Simulation summary

orthorhombic ordered TiPtSn0.75Si0.25 in Amm2, no. 38 was studied in DD-RSH-CAM, where its theoretical smallest direct gap equals 1.083 eV. Within B1WC, hexagonal-diamond Ge in P63/mmc (+3% shear strain between [0001] and [11-20]) (remark: doubtful: the gap is so narrow that the bands may be crossed or inverted) is found to have a theoretical smallest direct gap of 0.113 eV. rhombohedral Al3Ga3InP7 in R3m, no. 160 was studied in r²SCAN-L, where its theoretical smallest direct gap equals 1.436 eV. Within hybrid DFT (HSE06), rhombohedral SnCs2TeO6 in R3, no. 146 is found to have a theoretical smallest direct gap of 4.277 eV. Ba2SeH2 in I4/mmm was studied in hybrid DFT (HSE06), where its theoretical smallest direct gap equals 3.009 eV. Within hybrid DFT (HSE06), CaBr3 in P-1 (on the lattice of SrBr3) is found to have a theoretical smallest direct gap of 2.750 eV. MgCdHgTe3 in Imm2 was studied in r²SCAN0, where its theoretical smallest direct gap equals 2.183 eV. 27R-silicon carbide (+1.6% biaxial strain in (0001), no Poisson relaxation) was studied in DFT-PBEsol, where its theoretical smallest direct gap equals 3.054 eV. Experiment gives unstrained SiC (3C, F-43m) a smallest direct gap of 6.0 eV (298 K). tetragonal In3Ru in P4_2/mnm, no. 136 was studied in DFT (r2SCAN), where its theoretical smallest direct gap equals 0.769 eV. cubic RuTaLiGe in F-43m, no. 216 was studied in DFT (LDA), where its theoretical smallest direct gap equals 1.629 eV. Within hybrid DFT (HSE06), orthorhombic AgNa2Cl3 in Immm, no. 71 is found to have a theoretical smallest direct gap of 4.578 eV. Within hybrid DFT (HSE06), trigonal B3As2Sb in P3m1, no. 156 (under biaxial strain of -2.25% in the (10-10) plane) is found to have a theoretical smallest direct gap of 2.149 eV. rutile stannic oxide in P4_2/mnm, no. 136 ([110] axis strained uniaxially by -4.5%) was studied in WC, where its theoretical smallest direct gap equals 1.152 eV. In the lab, unstrained SnO2 (rutile, P42/mnm) shows a band gap of 3.7 eV. Within optB88-vdW, orthorhombic ordered In0.75Al0.25P0.75Sb0.25 in Pmm2, no. 25 is found to have a theoretical smallest direct gap of 0.299 eV. Within DFT (r2SCAN), tetragonal barium disulfide in I4/mcm, no. 140 is found to have a theoretical smallest direct gap of 2.115 eV. Within hybrid DFT (HSE06), rhombohedral thallium lead iodide in R-3, no. 148 is found to have a theoretical smallest direct gap of 3.188 eV, a hole mass (harmonic mean over directions) of 0.542 m_e, a shear modulus (Hill average) of 3.04 GPa, a Young's modulus (Hill average) of 8.45 GPa, an elastic constant C11 of 16.32 GPa and an elastic constant C12 of 11.59 GPa. When TlPbI3 (Cmcm) is measured, the band gap is 2.3 eV.